We ran r2SCAN on Sr<sub>2</sub>Zn<sub>2</sub>SnSi (space group P-6m2) and found that its ΔH<sub>f</sub> is -0.54 eV/atom.

We ran r²SCAN+rVV10 on CsNa2Pu2Br7 (space group I4/mmm) and found that its ΔH<sub>f</sub> is -1.80 eV/atom.

We ran r2SCAN on Y6MgNi2 (space group Immm) and found that its ΔH<sub>f</sub> is -0.19 eV/atom.

We ran r²SCAN+U on Ba3MnTa4O15 (space group P4/mbm) and found that its ΔH<sub>f</sub> is -3.17 eV/atom.

We ran r²SCAN+rVV10 on C<sub>4</sub>H<sub>10</sub>Cl<sub>2</sub>S<sub>2</sub>Zn (space group P2<sub>1</sub>/c) and found that its ΔH<sub>f</sub> is -0.37 eV/atom.

We ran r2SCAN on YAuIn<sub>2</sub> (space group Cmcm) and found that its ΔH<sub>f</sub> is -0.63 eV/atom.

We ran r²SCAN+U on MnV(PO<sub>4</sub>)<sub>2</sub> (space group P1) and found that its ΔH<sub>f</sub> is -2.46 eV/atom.

When Mn<sub>3</sub>Pd<sub>12</sub>Ag (space group P4/mmm) is calculated with r2SCAN, the ΔH<sub>f</sub> is -0.28 eV/atom.

When C<sub>4</sub>H<sub>2</sub>Cl<sub>2</sub>N<sub>4</sub>O<sub>2</sub> (space group C2/c) is calculated with r²SCAN+rVV10, the ΔH<sub>f</sub> is -0.13 eV/atom.

We ran r²SCAN+rVV10 on LiAsBr<sub>4</sub> (space group C2/c) and found that its ΔH<sub>f</sub> is -0.86 eV/atom.

When KPuSn<sub>2</sub>Cl<sub>8</sub> (space group P-1) is calculated with r²SCAN+rVV10, the ΔH<sub>f</sub> is -1.78 eV/atom.

We ran r2SCAN on Ta<sub>4</sub>Cr<sub>2</sub>Ge<sub>3</sub>C<sub>3</sub> (space group C2/c) and found that its ΔH<sub>f</sub> is -0.35 eV/atom.

When Cu<sub>12</sub>AuGa<sub>3</sub> (space group P4/mmm) is calculated with r2SCAN, the ΔH<sub>f</sub> is -0.08 eV/atom.

We ran r2SCAN on Li<sub>4</sub>PoO<sub>4</sub> (space group Cmcm) and found that its ΔH<sub>f</sub> is -1.73 eV/atom.

We ran r2SCAN on AgCuRuF<sub>6</sub> (space group P4<sub>2</sub>nm) and found that its ΔH<sub>f</sub> is -1.65 eV/atom.

We ran r2SCAN on Zr<sub>6</sub>CCl<sub>14</sub> (space group Cmce) and found that its ΔH<sub>f</sub> is -2.08 eV/atom.